Simulation summary

We ran HSE06 on r2SCAN+rVV10 geometries on wurtzite AlN with O on 6.25% of the anion sites and compensating vacancies on 2.08% of the cation sites (stress-free, Al47N45O3 cell, lowest unconstrained path found for polarization reversal in 48 formula units) and found that its calculated band-gap energy (at the transition state) is 4.83 eV. We ran DFT-LDA on the SnS-type SnSe monolayer (+4% strain in the ZZ direction, AC lattice constant fixed, relaxed from a polar geometry) (remark: not checked against measurements; the polar form is unstable; another form is lower than the polar one) and found that its calculated band-gap energy is 0.49 eV. When wurtzite AlN co-doped with Ca (8.33% of cation sites) and Ti (8.33% of cation sites) ((0001) film, -2% biaxial strain, one Al$_{40}$Ca$_{4}$Ti$_{4}$N$_{48}$ SQS) is calculated with HSE06 on r2SCAN+rVV10 geometries (remark: this method missed its lab check), the calculated band-gap energy (counting any defect levels) is 2.94 eV. When polar orthorhombic (Pca21) Hf0.5Zr0.5O2 with Ca on 3.12% of the cation sites and compensating vacancies on 1.56% of the O sites ((001) film at +1% biaxial strain, one quasi-random Zr16Hf15CaO63 cell) is calculated with DFT (PBEsol) (remark: not checked against measurements), the calculated band-gap energy (counting any defect levels) is 3.54 eV. When HfO$_{2}$:(La,Ta) in the polar Pca2₁ phase, on 3.12% and 3.12% of cation sites respectively (fully relaxed, single Hf$_{30}$LaTaO$_{64}$ SQS) is calculated with HSE06 on r2SCAN+rVV10 geometries (remark: not checked against measurements), the calculated band-gap energy (counting any defect levels) is 5.31 eV. When HfO$_{2}$:(In,Ta) in the polar Pca2₁ phase, on 3.12% and 3.12% of cation sites respectively (fully relaxed, single Hf$_{30}$InTaO$_{64}$ SQS) is calculated with HSE06 on r2SCAN+rVV10 geometries (remark: not checked against measurements), the calculated band-gap energy (counting any defect levels) is 5.37 eV. We ran HSE06 on r2SCAN+rVV10 geometries on polar orthorhombic (Pca21) HfO2 with La on 6.25% of the cation sites and compensating vacancies on 1.56% of the O sites ((111) film at 0% biaxial strain, one quasi-random Hf30La2O63 cell) (remark: not checked against measurements) and found that its calculated band-gap energy (counting any defect levels) is 5.05 eV. We ran HSE06 on r2SCAN+rVV10 geometries on titanium-doped ZrO$_{2}$ in the polar Pca2_1 phase, Ti on 6.25% of cation sites (cell relaxed to zero stress, single Zr$_{30}$Ti$_{2}$O$_{64}$ SQS, lowest-energy polarization inversion path found with no imposed uniformity, 32 f.u.) (remark: the saddle is unconfirmed) and found that its calculated band-gap energy (at the transition state) is 4.95 eV. When the (21$\bar{3}$0)-plane 180° domain wall of wz-GaN (IDB*-type boundary kinked every 2½ cells, advancing by displacement of its kinks, biaxially strained by +4% in the plane normal to the polar axis) is calculated with r2SCAN+rVV10 (remark: not checked against measurements; small changes of the gap are unreliable), the calculated band-gap energy (of a single domain, on the supercell's k-mesh) is 1.83 eV, the calculated band-gap energy (with the walls, on the supercell's k-mesh) is 1.81 eV, the VBM position relative to the single-domain VBM is 0.03 eV and the CBM relative to the single-domain CBM is 0.00 eV. When h-BN-like Al$_{0.83}$Sc$_{0.17}$N with 8.33% In substitution on the cation sublattice, layers constrained to be planar (fully relaxed, single Al$_{36}$Sc$_{8}$In$_{4}$N$_{48}$ SQS) is calculated with HSE06 on r2SCAN+rVV10 geometries (remark: this method missed its lab check), the calculated band-gap energy (counting any defect levels) is 3.52 eV. When polar orthorhombic (Pca21) HfO2 with Si on 6.25% of the cation sites ((001) film at +1% biaxial strain, one quasi-random Hf30Si2O64 cell) is calculated with HSE06 on r2SCAN+rVV10 geometries (remark: not checked against measurements; the polar phase is strongly distorted), the calculated band-gap energy (counting any defect levels) is 6.08 eV. We ran HSE06 on r2SCAN+rVV10 geometries on La- and F-doped o-ZrO$_{2}$ (Pca2₁), La on 3.12% of cation sites and F on 1.56% of anion sites (all stresses relaxed to zero, one SQS model Zr$_{31}$LaO$_{63}$F, homogeneous (not domain-wall) switching with polar and spacer layers swapped) and found that its calculated band-gap energy (at the transition state) is 5.74 eV. We ran r2SCAN meta-GGA on centrosymmetric orthorhombic (Pbcn) Hf$_{0.5}$Zr$_{0.5}$O$_{2}$ with Si dopants on 3.12% of the metal sites (fully relaxed, single Zr$_{16}$Hf$_{15}$SiO$_{64}$ SQS) (remark: not checked against measurements) and found that its calculated band-gap energy (counting any defect levels) is 4.69 eV. When perovskite SrTiO3 with 5 Ba for Sr in 8 formula units (one quasi-random cell, stress-free, space group Cm) is calculated with DFT-LDA (remark: not checked against measurements), the calculated band-gap energy is 1.98 eV. When polar orthorhombic (Pca21) Hf0.5Zr0.5O2 with Ba on 3.12% of the cation sites and compensating vacancies on 1.56% of the O sites ((001) film at +1% biaxial strain, one quasi-random Zr16Hf15BaO63 cell) is calculated with r2SCAN+rVV10 (remark: not checked against measurements), the calculated band-gap energy (counting any defect levels) is 4.24 eV. We ran DFT-LDA on cerium-doped ZrO$_{2}$ in the polar Pca2_1 phase, Ce on 12.5% of cation sites ((001) film, 0% biaxial strain, one Zr$_{28}$Ce$_{4}$O$_{64}$ SQS) (remark: not checked against measurements) and found that its calculated band-gap energy (counting any defect levels) is 2.08 eV. When tetragonal (P42/nmc) ZrO2 with Y on 6.25% of the cation sites and compensating vacancies on 1.56% of the O sites, with the dopants filling adjacent cation planes in turn, normal to the polar phase's c axis (stress-free, Zr30Y2O63 cell) is calculated with HSE06 on r2SCAN+rVV10 geometries (remark: not checked against measurements), the calculated band-gap energy (counting any defect levels) is 5.57 eV. When gadolinium-doped ZrO$_{2}$ in the polar Pca2_1 phase, Gd on 6.25% of cation sites with compensating V_O on 1.56% of O sites (biaxially strained (-1%) (001) film, single Zr$_{30}$Gd$_{2}$O$_{63}$ SQS, coherent polarization reversal through the tetragonal structure) is calculated with HSE06 on r2SCAN+rVV10 geometries (remark: 4f levels left out), the calculated band-gap energy (at the transition state) is 5.29 eV. We ran DFT-LDA on ZB Al$_{0.75}$Sc$_{0.25}$N with O at 6.25% of the anion sites and charge-balancing vacancies at 2.08% of the cation sites (fully relaxed, single Al$_{35}$Sc$_{12}$N$_{45}$O$_{3}$ SQS) (remark: the same calculation in HSE06 missed its lab check) and found that its calculated band-gap energy (counting any defect levels) is 2.01 eV. When gadolinium and silicon co-doped monoclinic ZrO$_{2}$ (P21/c) on 6.25% and 3.12% of cation sites respectively, with 1.56% of O sites vacant for charge compensation (fully relaxed, single Zr$_{29}$Gd$_{2}$SiO$_{63}$ SQS) is calculated with HSE06 hybrid DFT (remark: not checked against measurements; 4f levels left out), the calculated band-gap energy (counting any defect levels) is 5.42 eV. When polar orthorhombic (Pca21) HfO2 with Ce on 6.25% of the cation sites, with the dopants filling adjacent cation planes in turn, normal to the polar phase's b axis (stress-free, Hf30Ce2O64 cell) is calculated with HSE06 on r2SCAN+rVV10 geometries (remark: not checked against measurements), the calculated band-gap energy (counting any defect levels) is 4.04 eV. We ran HSE06 on r2SCAN+rVV10 geometries on a bilayer of α-In2Se3-type Ga2S3 (fourfold side up) on α-In2Se3-type Ga2S3 (fourfold side down) in AbBcA CaBbC stacking (stacking listed bottom to top, anions in uppercase) (remark: not checked against measurements) and found that its calculated band-gap energy is 2.60 eV. When yttrium and scandium co-doped monoclinic ZrO$_{2}$ (P21/c) on 6.25% and 6.25% of cation sites respectively, with 3.12% of O sites vacant for charge compensation (fully relaxed, single Zr$_{28}$Y$_{2}$Sc$_{2}$O$_{62}$ SQS) is calculated with r2SCAN+rVV10 (remark: not checked against measurements), the calculated band-gap energy (counting any defect levels) is 4.10 eV. We ran HSE06 on r2SCAN+rVV10 geometries on Ti-doped t-HfO$_{2}$ (P42/nmc, 6.25% Ti on cation sites) (epitaxial constraint: polar phase (111), biaxial strain -1%, orientation of lowest energy for this phase, 1 SQS, Hf$_{30}$Ti$_{2}$O$_{64}$) (remark: not checked against measurements; the tetragonal cell is distorted, and is tetragonal only on average) and found that its calculated band-gap energy (counting any defect levels) is 5.13 eV. When RP-structured Ba$_{2}$TiO$_{4}$ ((001) film at 0% biaxial strain, space group Fmm2) is calculated with HSE06 on r2SCAN+rVV10 geometries (remark: not checked against measurements), the calculated band-gap energy is 3.52 eV. When monoclinic (P21/c) ZrO2 with Er on 18.8% of the cation sites and compensating vacancies on 4.69% of the O sites (stress-free, one quasi-random Zr26Er6O61 cell) is calculated with HSE06 hybrid DFT (remark: not checked against measurements; 4f levels left out), the calculated band-gap energy (counting any defect levels) is 5.19 eV. When Sc/Ta co-doped tetragonal Hf$_{0.5}$Zr$_{0.5}$O$_{2}$ (P42/nmc) with 12.5% Sc and 12.5% Ta on the cation sites (fully relaxed, single Hf$_{12}$Zr$_{12}$Sc$_{4}$Ta$_{4}$O$_{64}$ SQS) is calculated with r2SCAN meta-GGA (remark: not checked against measurements; the tetragonal cell has distorted in this method), the calculated band-gap energy (counting any defect levels) is 4.37 eV. We ran HSE06 on r2SCAN+rVV10 geometries on polar orthorhombic (Pca21) Hf0.5Zr0.5O2 with S on 3.12% of the anion sites (cell relaxed to zero stress, single Hf$_{16}$Zr$_{16}$O$_{62}$S$_{2}$ SQS, lowest-energy polarization inversion path found with no imposed uniformity, 32 f.u.) and found that its calculated band-gap energy (at the transition state) is 4.07 eV. When the tetragonal (P42/nmc) phase of Hf$_{0.5}$Zr$_{0.5}$O$_{2}$ doped with La on 12.5% of cation sites, with 3.12% of the O sites vacant for charge compensation (epitaxial constraint: polar phase (111), biaxial strain -2%, orientation of lowest energy for this phase, 1 SQS, Hf$_{14}$Zr$_{14}$La$_{4}$O$_{62}$) is calculated with r2SCAN meta-GGA (remark: not checked against measurements; the tetragonal cell is distorted, and is tetragonal only on average), the calculated band-gap energy (counting any defect levels) is 4.30 eV. When SrTiO$_{3}$ (perovskite, 4 f.u. cell, 1 Hf in place of Ti) (stress-free P1 structure) is calculated with DD-PBE0 on r2SCAN+rVV10 geometries (remark: not checked against measurements; its symmetry isn't settled), the calculated band-gap energy is 3.74 eV. We ran DFT (PBEsol) on GeO2 (I41/amd) (remark: this method missed its lab check) and found that its calculated band-gap energy is 2.40 eV. When GeO2 (amorphous) is measured, the optical gap is 5.6 eV (absorption edge, fused glass). We ran r2SCAN+rVV10 on the 180° ferroelectric domain wall parallel to (010) in the polar orthorhombic (Pca2_1) phase of ZrO$_{2}$ (with the tetragonal pattern reversed and the polar layers in register, which is locally Pbca, strained across the polar axis by 0% along a and +1.5% along b) (remark: not checked against measurements) and found that its calculated band-gap energy (of a single domain, on the supercell's k-mesh) is 4.39 eV, its calculated band-gap energy (with the walls, on the supercell's k-mesh) is 4.27 eV, its VBM position relative to the single-domain VBM is -0.01 eV and its CBM relative to the single-domain CBM is -0.12 eV.